The neutral zinc vacancy in ZnGeP2 [P-4m2] was studied in r2SCAN with the RPA's correction, where its RPA-corrected E_f(V_Zn) equals 2.91 eV.